Within HSE06@PBE, In5Y3N8 in #35 (biaxially strained by +2.4% in the (001) plane) is found to have a computed direct band gap of 1.716 eV.
Within PBEsol, SnRh in #198 (under uniaxial strain of +1% in the [110] direction) is found to have an elastic strain energy of 0.725 meV/atom and a tension-positive uniaxial stress of 1.283 GPa.
A nanosheet of In2SeS was studied in HSE06, where its computed energy band gap equals 2.39 eV.
Within PBE, Cd2SeTe in P-4m2 is found to have a S-wave velocity of the polycrystalline material of 1.569 km s⁻¹ and an elastic Debye temperature θ_D of 163.0 K.